compound; space group; case; method; remark; result
bixbyite diindium trioxide; -; Mo dopant on an In site, C2 site of the In sublattice, net charge +3, ignoring scattering by free electrons and holes; HSE06 (partly with r2SCAN force constants) + T-matrix and Boltzmann transport; "the same calculation in r2SCAN missed its lab check on dopants that give free carriers; the defect's scattering is probably a little low"; "number density of defects degrading the 300 K lattice thermal conductivity by 10% 3.8e+19 per cm³; number density of defects degrading the 300 K lattice thermal conductivity by 50% 7.5e+20 per cm³"
β-Ga2O3; C2/m; Mg on Ga's site, octahedral Ga site, charge -1, no free-carrier scattering, averaged over directions; HSE06 (partly with r2SCAN force constants) + T-matrix and Boltzmann transport; "the same calculation in r2SCAN missed its lab check on dopants that give free carriers; the defect's scattering is probably a little low"; number density of defects degrading the 300 K lattice thermal conductivity by 10% 3e+20 per cm³
α-aluminum(III) oxide; R-3c; Mg interstitial, charge state +2, free-carrier scattering neglected, directionally averaged; HSE06 (partly with r2SCAN force constants) + T-matrix and Boltzmann transport; "the same calculation in r2SCAN missed its lab check on dopants that give free carriers; the defect's scattering is probably a little low"; "number density of defects degrading the 300 K lattice thermal conductivity by 10% 4.6e+19 per cm³; number density of defects degrading the 300 K lattice thermal conductivity by 50% 9.1e+20 per cm³"
zinc-blende gallium monophosphide; -; C dopant on a Ga site, defect charge +1, carrier-phonon scattering not included; HSE06 (partly with r2SCAN force constants) + T-matrix and Boltzmann transport; "the same calculation in r2SCAN missed its lab check on dopants that give free carriers; the defect's scattering is probably a little low"; "number density of defects degrading the 300 K lattice thermal conductivity by 10% 9.3e+18 per cm³; number density of defects degrading the 300 K lattice thermal conductivity by 50% 1.2e+20 per cm³"
diamond cubic elemental silicon; -; Cr interstitial, charge state +1, 5 unpaired electrons, free-carrier scattering neglected; r2SCAN + T-matrix and Boltzmann transport; "this method missed its lab check on dopants that give free carriers; leaves out scattering by the defect's spin or reorientation"; "number density of defects degrading the 300 K lattice thermal conductivity by 10% 6.2e+18 per cm³; number density of defects degrading the 300 K lattice thermal conductivity by 50% 1.2e+20 per cm³"
zinc-blende AlAs; F-43m; vacancy on As's site, charge +3, no free-carrier scattering; PBEsol (partly with r2SCAN force constants) + T-matrix and Boltzmann transport; "the same calculation in r2SCAN missed its lab check on dopants that give free carriers; the defect's scattering is probably a little low; a lower structure may have been missed; this charge state may not be the stable one"; "number density of defects degrading the 300 K lattice thermal conductivity by 10% 2e+18 per cm³; number density of defects degrading the 300 K lattice thermal conductivity by 50% 2.4e+19 per cm³"
C; Fd-3m; La on C's site, charge -1, no free-carrier scattering; HSE06 (partly with r2SCAN force constants) + T-matrix and Boltzmann transport; "the same calculation in r2SCAN missed its lab check on dopants that give free carriers; from a small supercell, whose images affect the defect strongly"; "number density of defects degrading the 300 K lattice thermal conductivity by 10% 1.2e+18 per cm³; number density of defects degrading the 300 K lattice thermal conductivity by 50% 1.4e+19 per cm³"
beta-trisilicon tetranitride; -; O interstitial, neutral defect, directionally averaged; r2SCAN + T-matrix and Boltzmann transport; "this method missed its lab check; this method makes the pure crystal's conductivity far too high; a defect's relative effect may be much too large"; "number density of defects degrading the 300 K lattice thermal conductivity by 10% 1.5e+19 per cm³; number density of defects degrading the 300 K lattice thermal conductivity by 50% 2.8e+20 per cm³"
zinc-blende indium monoarsenide; F-43m; Ca dopant on an In site, defect charge -1, carrier-phonon scattering not included; HSE06 (partly with r2SCAN force constants) + T-matrix and Boltzmann transport; "the same calculation in r2SCAN missed its lab check on dopants that give free carriers; the defect's scattering is probably a little low"; "number density of defects degrading the 300 K lattice thermal conductivity by 10% 4e+18 per cm³; number density of defects degrading the 300 K lattice thermal conductivity by 50% 8.3e+19 per cm³"
w-aluminium nitride; -; Fe interstitial, zero charge, 2 unpaired e⁻, directional avg.; r2SCAN + T-matrix and Boltzmann transport; "this method missed its lab check; leaves out scattering by the defect's spin or reorientation"; "number density of defects degrading the 300 K lattice thermal conductivity by 10% 3.9e+18 per cm³; number density of defects degrading the 300 K lattice thermal conductivity by 50% 6e+19 per cm³"
zinc-blende Ge0.5Si0.5; -; Mg dopant on a Si site, ordered cell, defect charge -2, scattering by free carriers not included; r2SCAN + T-matrix and Boltzmann transport; "this method missed its lab check on dopants that give free carriers; the change in the bonds probably reaches beyond the atoms calculated; the real, disordered material conducts heat much less well"; "number density of defects degrading the 300 K lattice thermal conductivity by 10% 2.9e+18 per cm³; number density of defects degrading the 300 K lattice thermal conductivity by 50% 5e+19 per cm³"
4H-carborundum; -; Ga dopant on a C site, 4H, C(h) site, charge state +1, 2 unpaired electrons, free-carrier scattering neglected, directionally averaged; HSE06 (partly with r2SCAN force constants) + T-matrix and Boltzmann transport; "the same calculation in r2SCAN missed its lab check on dopants that give free carriers; the defect's scattering is probably a little low; leaves out scattering by the defect's spin or reorientation; from a small supercell, whose images affect the defect strongly"; "number density of defects degrading the 300 K lattice thermal conductivity by 10% 1.1e+18 per cm³; number density of defects degrading the 300 K lattice thermal conductivity by 50% 2.6e+19 per cm³"
germanium-I; -; substitutional In dopant, defect charge -1, carrier-phonon scattering not included; r2SCAN + T-matrix and Boltzmann transport; this method missed its lab check on dopants that give free carriers; "number density of defects degrading the 300 K lattice thermal conductivity by 10% 1.7e+19 per cm³; number density of defects degrading the 300 K lattice thermal conductivity by 50% 4.8e+20 per cm³"
cubic gallium monoarsenide; -; Be dopant on a Ga site, defect charge -1, carrier-phonon scattering not included; PBEsol (partly with r2SCAN force constants) + T-matrix and Boltzmann transport; "the same calculation in r2SCAN missed its lab check on dopants that give free carriers; the defect's scattering is probably a little low"; "number density of defects degrading the 300 K lattice thermal conductivity by 10% 4.1e+19 per cm³; number density of defects degrading the 300 K lattice thermal conductivity by 50% 6.6e+20 per cm³"
wurtzite GaN; P63mc; vacancy on N's site, charge +1, no free-carrier scattering, averaged over directions; HSE06 (partly with r2SCAN force constants) + T-matrix and Boltzmann transport; "the same calculation in r2SCAN missed its lab check on dopants that give free carriers; the defect's scattering is probably a little low; a lower structure may have been missed; this charge state may not be the stable one"; "number density of defects degrading the 300 K lattice thermal conductivity by 10% 3.2e+18 per cm³; number density of defects degrading the 300 K lattice thermal conductivity by 50% 5.8e+19 per cm³"
magnesium monoxide (MgO); Fm-3m; Cu interstitial, defect charge +1, carrier-phonon scattering not included; PBEsol (partly with r2SCAN force constants) + T-matrix and Boltzmann transport; "the same calculation in r2SCAN missed its lab check on dopants that give free carriers; the defect's scattering is probably a little low; may not be converged in the phonon mesh; rough, as an atom is too loosely held to be harmonic"; "number density of defects degrading the 300 K lattice thermal conductivity by 10% 1.2e+19 per cm³; number density of defects degrading the 300 K lattice thermal conductivity by 50% 1.7e+20 per cm³"
rutile SnO2; P42/mnm; Ga on Sn's site, charge -1, no free-carrier scattering, averaged over directions; r2SCAN + T-matrix and Boltzmann transport; "this method missed its lab check on dopants that give free carriers; the defect's scattering is probably a little low"; number density of defects degrading the 300 K lattice thermal conductivity by 10% 1.3e+20 per cm³
zinc-blende boron monophosphide; -; As dopant on a B site, q = +1, S = 1/2, no scattering by free electrons or holes; PBEsol (partly with r2SCAN force constants) + T-matrix and Boltzmann transport; "the same calculation in r2SCAN missed its lab check on dopants that give free carriers; leaves out scattering by the defect's spin or reorientation; from a small supercell, whose images affect the defect strongly"; "number density of defects degrading the 300 K lattice thermal conductivity by 10% 1.1e+18 per cm³; number density of defects degrading the 300 K lattice thermal conductivity by 50% 2.9e+19 per cm³"
baddeleyite-type hafnium(IV) oxide; -; C dopant on a Hf site, neutral defect, carbon relaxed off-site into a vacancy–interstitial-like configuration, averaged over crystal directions; r2SCAN + T-matrix and Boltzmann transport; "this method missed its lab check; the host's anharmonic force constants fit less well than usual"; "number density of defects degrading the 300 K lattice thermal conductivity by 10% 2.4e+19 per cm³; number density of defects degrading the 300 K lattice thermal conductivity by 50% 3.5e+20 per cm³"
IGZO (ZnInGaO4); R3m; Ca dopant on an In site, ordered structure, charge state -1, phonon-carrier scattering neglected, directionally averaged; PBEsol (partly with r2SCAN force constants) + T-matrix and Boltzmann transport; "the same calculation in r2SCAN missed its lab check on dopants that give free carriers; the defect's scattering is probably a little low; the real, disordered material conducts heat much less well"; number density of defects degrading the 300 K lattice thermal conductivity by 10% 1.5e+20 per cm³
BN; F-43m; P on B's site, charge +1, 1 unpaired electron, no free-carrier scattering; r2SCAN + T-matrix and Boltzmann transport; "this method missed its lab check on dopants that give free carriers; the defect's scattering is probably a little low; leaves out scattering by the defect's spin or reorientation"; "number density of defects degrading the 300 K lattice thermal conductivity by 10% 7.7e+18 per cm³; number density of defects degrading the 300 K lattice thermal conductivity by 50% 1.4e+20 per cm³"
zinc-blende AlP; F-43m; Si on P's site, charge -1, no free-carrier scattering; HSE06 (partly with r2SCAN force constants) + T-matrix and Boltzmann transport; "the same calculation in r2SCAN missed its lab check on dopants that give free carriers; the defect's scattering is probably a little low; the change in the bonds probably reaches beyond the atoms calculated"; number density of defects degrading the 300 K lattice thermal conductivity by 10% 6.3e+19 per cm³
baddeleyite (zirconium(IV) oxide); -; H dopant on an O site, threefold-coordinated O site, +1 charge state, free-carrier scattering neglected, directionally averaged; PBEsol (partly with r2SCAN force constants) + T-matrix and Boltzmann transport; "the same calculation in r2SCAN missed its lab check on dopants that give free carriers; the defect's scattering is probably a little low; the host's anharmonic force constants fit less well than usual"; number density of defects degrading the 300 K lattice thermal conductivity by 10% 2e+20 per cm³
zinc-blende gallium(III) antimonide; -; C dopant on a Ga site, defect charge +1, carrier-phonon scattering not included; r2SCAN + T-matrix and Boltzmann transport; "this method missed its lab check on dopants that give free carriers; the defect's scattering is probably a little low"; "number density of defects degrading the 300 K lattice thermal conductivity by 10% 2.1e+19 per cm³; number density of defects degrading the 300 K lattice thermal conductivity by 50% 3.6e+20 per cm³"